Calculated properties

PBEsol on HSE06 geometries gives the molybdenum-fluorine pair (Mo_In–F_i) in c-In2O3 (charge +1, spin 1/2, on the In site with 6 O at a mean 2.19 Å, about C1 symmetry, nucleus: In with 6 O at 2.12 to 2.25 Å, 3.37 Å from the atom with the most spin) a quadrupole coupling eQVzz/h of ¹¹⁵In of 126 MHz and a net spin on the atom (in its Voronoi cell) of 0.006 electrons.